DFT results

FrAuSe (space group Cmcm), (100) surface, 10.9 Å film
functional: sX-LDA
calculated band gap: 1.86 eV

Nb2Ti2C3N (space group R-3m)
functional: HISS
calculated band gap: 0.00 eV

ordered W0.2Mo0.8Se2 (space group Cm), atomically thin sheet, 1L nanosheet
functional: HSE06+D3(BJ)
calculated band gap: 1.92 eV
experiment: bulk W0.2Mo0.8Se2 (alloy, P63/mmc): smallest direct gap = 1.55 eV (single crystal, 300 K, A exciton transition energy, exciton binding not added, piezoreflectance)

GeO2, thin (001)-oriented layer, around 10 angstroms thick, outermost oxygen swapped out for selenium
functional: DFT-r2SCAN
calculated band gap: 2.20 eV

NiGaO3, (001) film, about 9 Å thick ({0001} on the underlying hexagonal axes)
functional: DFT-HSE06
calculated band gap: 1.87 eV

SnWV (space group I4/mmm)
functional: HISS
calculated band gap: 0.00 eV

SnMgF6 (space group R-3), (11-20) surface plane, 13.3 Å thick film
functional: HSE12
calculated band gap: 7.83 eV

AuCuK2Cl2Br4 (space group I4/mmm)
functional: r²SCANh
calculated band gap: 0.84 eV